Task: estimate the DFT (r2SCAN) result for Ti3MoB4 (Amm2).
Answer: volume per atom 10.4 Å³/atom